Calculated properties

## RbSrRh4As4 in Cmmm
r²SCAN results
density: 6.99 g cm⁻³
ΔE vs. competing phases: 32 meV per atom
crystal binding energy relative to isolated atoms: 4.35 eV per atom
density of states at the Fermi energy: 0.46 per eV per atom

## NbRu3B in Pm-3m
r²SCAN results
density: 10.19 g cm⁻³
ΔE vs. competing phases: 98 meV per atom
crystal binding energy relative to isolated atoms: 6.60 eV per atom
density of states at the Fermi energy: 0.28 per eV per atom

## Na3YI6 in R3
r²SCAN+rVV10 results
density: 4.05 g cm⁻³
ΔE vs. competing phases: 21 meV per atom
crystal binding energy relative to isolated atoms: 3.16 eV per atom

## OsO2Cl in Cmcm
r²SCAN results
density: 6.19 g cm⁻³
ΔE vs. competing phases: 75 meV per atom
crystal binding energy relative to isolated atoms: 4.66 eV per atom
density of states at the Fermi energy: 0.50 per eV per atom

## ordered Sr0.5Ca0.5Ga3 in I-4m2
r²SCAN+rVV10 results
density: 5.32 g cm⁻³
crystal binding energy relative to isolated atoms: 3.30 eV per atom
density of states at the Fermi energy: 0.255 per eV per atom

## Cu2Th9P2O16 in R-3m
r²SCAN results
density: 9.52 g cm⁻³
ΔE vs. competing phases: 30 meV per atom
crystal binding energy relative to isolated atoms: 7.52 eV per atom

## LiBePdBr5 in Cm
r²SCAN+rVV10 results
density: 4.26 g cm⁻³
ΔE vs. competing phases: 57 meV per atom
crystal binding energy relative to isolated atoms: 3.13 eV per atom

## CoNi2Be2Si2 in R-3m
r²SCAN results
density: 5.73 g cm⁻³
ΔE vs. competing phases: 12 meV per atom
crystal binding energy relative to isolated atoms: 4.88 eV per atom
density of states at the Fermi energy: 0.18 per eV per atom

## ScTa4C3 in R-3m
GGA-PBEsol results
density: 12.59 g cm⁻³
density of states at the Fermi energy: 0.33 per eV per atom

## dreyerite (BiVO4)
r²SCAN+rVV10 results
density: 6.33 g cm⁻³
ΔE vs. competing phases: 18 meV per atom
crystal binding energy relative to isolated atoms: 5.30 eV per atom
experiment: density = 6.25 g/cm³ (dreyerite, X-ray)

## HgI2 in I-42d
r²SCAN+rVV10 results
density: 6.28 g cm⁻³
ΔE vs. competing phases: 5 meV per atom
crystal binding energy relative to isolated atoms: 1.54 eV per atom
experiment: HgI2 (P42/nmc): cohesive energy = 1.31 eV per atom (heats of formation); HgI2 (α, P42/nmc): density = 6.36 g/cm³

## KSrF3 in R3c
r²SCAN results
density: 3.14 g cm⁻³
ΔE vs. competing phases: 68 meV per atom
crystal binding energy relative to isolated atoms: 4.70 eV per atom

## BaBiBr in I4/mmm
r²SCAN+rVV10 results
density: 6.76 g cm⁻³
ΔE vs. competing phases: -19 meV per atom
crystal binding energy relative to isolated atoms: 3.79 eV per atom
density of states at the Fermi energy: 0.09 per eV per atom

## Pr2O2Te in I4/mmm
r²SCAN results
density: 6.68 g cm⁻³
ΔE vs. competing phases: -183 meV per atom

## rock-salt CaSe in Fm-3m
r²SCAN+rVV10 results
density: 3.84 g cm⁻³
ΔE vs. competing phases: -394 meV per atom
crystal binding energy relative to isolated atoms: 4.79 eV per atom
experiment: density = 3.82 g/cm³, cohesive energy = 191 kcal/mol, or 4.14 eV per atom (298 K)

## Tl2CaO2 in R-3m
r²SCAN+rVV10 results
density: 8.45 g cm⁻³
ΔE vs. competing phases: -21 meV per atom
crystal binding energy relative to isolated atoms: 4.27 eV per atom

## Cd5Se4I2 in P-3m1
optB86b-vdW results
density: 5.41 g cm⁻³
ΔE vs. competing phases: 161 meV per atom
density of states at the Fermi energy: 0.29 per eV per atom

## Li4ZnO3 in Pmn2_1
r²SCAN+rVV10 results
density: 3.25 g cm⁻³
ΔE vs. competing phases: 24 meV per atom
crystal binding energy relative to isolated atoms: 4.00 eV per atom

## NaGaO2 in R-3m
r²SCAN results
density: 5.08 g cm⁻³
ΔE vs. competing phases: 16 meV per atom
crystal binding energy relative to isolated atoms: 4.44 eV per atom
experiment: NaGaO2 (β-NaFeO2 type, Pna21): density = 3.91 g/cm³

## TaNb2 in I4/mmm
r²SCAN results
density: 11.27 g cm⁻³
ΔE vs. competing phases: 4 meV per atom
crystal binding energy relative to isolated atoms: 6.94 eV per atom
density of states at the Fermi energy: 1.31 per eV per atom

## Pb2OClF in Cmme
r²SCAN results
density: 7.65 g cm⁻³
ΔE vs. competing phases: -35 meV per atom
crystal binding energy relative to isolated atoms: 3.90 eV per atom

## ordered Hf0.5Zr0.5C in P4/mmm
r²SCAN results
density: 9.54 g cm⁻³
ΔE vs. competing phases: 5 meV per atom
crystal binding energy relative to isolated atoms: 7.86 eV per atom
density of states at the Fermi energy: 0.12 per eV per atom

## PSeCl9 in Ima2
r²SCAN+D4 results
density: 2.45 g cm⁻³
ΔE vs. competing phases: -16 meV per atom

## Nd2CuO4-type La2PdO4
r²SCAN results
density: 7.16 g cm⁻³
ΔE vs. competing phases: 43 meV per atom
crystal binding energy relative to isolated atoms: 6.15 eV per atom
experiment: density = 7.177 g/cm³ (powder, X-ray)